Computed values

compound; symmetry; functional; remark; result
WRu₃; P6̄m2, #187; DFT (r2SCAN); -; "C_abs/V of a small sphere in water (400–700 nm) 6.5 μm²/μm³; C_abs/V of a small sphere in water (700–1350 nm) 2.8 μm²/μm³"
Ca2PdIn3; P63/mmc; DFT (r2SCAN); -; "shear modulus G 35.2 GPa; Young's modulus 88.4 GPa; Poisson ratio (ν) 0.25; ρ 6.16 g/cm3; bulk modulus 59.7 GPa; universal anisotropy 0.10"
C12H24N2O6S2V; P1; r2SCAN+rVV10; -; "K/G 2.26; longitudinal sound velocity 3.77 km/s; vt 1.99 km/s; Debye velocity 2.23 km/s; TD 321 K; κ_min 1.0 W/mK"
NbIr₃In₂; P4/mmm, #123; DFT (r2SCAN); -; bulk modulus K 211 GPa
Pd₃Pt₄; Immm, #71; DFT (r2SCAN); -; ρ 17.2 g/cm3
Ba₂Zn₃Al; Fmmm, #69; DFT (r2SCAN); -; "electric field gradient Vzz at Al 0.33 ×10²¹ V/m²; EFG asymmetry (Al) 0.19; magnitude of CQ(Al) 1.15 MHz; max. NQR freq. (Al) 0.344 MHz"
V₂Mo₂O₁₁; R3̄m, #166; GW (G0W0 from r2SCAN); -; "QP weight at the VBM 0.67; quasiparticle weight at the conduction band minimum 0.69"
Ti2NbMo; C2/m; DFT (r2SCAN); -; "electric field gradient Vzz at Nb -2.30 ×10²¹ V/m²; EFG asymmetry (Nb) 0.73; magnitude of CQ(Nb) 17.8 MHz; max. NQR freq. (Nb) 2.83 MHz; electric field gradient Vzz at Mo 4.04 ×10²¹ V/m²; EFG asymmetry (Mo) 0.91"
NbRu₂Pt; P4/mmm, #123; DFT (r2SCAN); -; "Nb 4d orbital occupancy per atom 4.1; band center ε_4d − EF of occupied Nb states -3.06 eV; Ru 4d orbital occupancy per atom 7.2; band center ε_4d − EF of occupied Ru states -2.56 eV; Pt 5d orbital occupancy per atom 8.7; band center ε_5d − EF of occupied Pt states -4.20 eV"
Mg₂InSn₃; Cmmm, #65; DFT (r2SCAN); -; "Sn 5p orbital occupancy per atom 2.9; band center ε_5p − EF of occupied Sn states -3.03 eV"
Ba₂Pt₄AgGa₃; P4̄m2, #115; DFT (r2SCAN); -; "orbital-resolved DOS at EF for Ba 5d (eV⁻¹ per Ba atom) 0.37; orbital-resolved DOS at EF for Pt 5d (eV⁻¹ per Pt atom) 0.28; orbital-resolved DOS at EF for Ag 4d (eV⁻¹ per Ag atom) 0.051; orbital-resolved DOS at EF for Ga 4s (eV⁻¹ per Ga atom) 0.085; orbital-resolved DOS at EF for Ga 4p (eV⁻¹ per Ga atom) 0.49"
SrPdCuSi₂; I4̄m2, #119; DFT (r2SCAN); -; "electric field gradient Vzz at Sr -0.01 ×10²¹ V/m²; electric field gradient Vzz at Pd 2.38 ×10²¹ V/m²; EFG asymmetry (Pd) 0.00; magnitude of CQ(Pd) 37.9 MHz; max. NQR freq. (Pd) 11.4 MHz; electric field gradient Vzz at Cu 0.71 ×10²¹ V/m²"
Ba2Sr3In4; P-3m1; DFT (r2SCAN); metallic, and in good metals electrons carry most of the heat; "K/G 2.51; longitudinal sound velocity 2.72 km/s; vt 1.39 km/s; Debye velocity 1.55 km/s; TD 137 K; κ_min 0.27 W/mK"
Cu2AuGeSe4; I-42m; DFT (r2SCAN); -; "lightness (L*) 55; CIE 1976 a* coordinate 5; CIELAB b* (+ yellow, − blue) -4; CIELAB chroma 6"
SrGa₂; Imma, #74; DFT (r2SCAN); -; "lightness (L*) 81; CIE 1976 a* coordinate -3; CIELAB b* (+ yellow, − blue) -4; CIELAB chroma 5"
PuTa₄O₁₁; P6₃22, #182; r2SCAN+U; -; volume 13.1 A^3/atom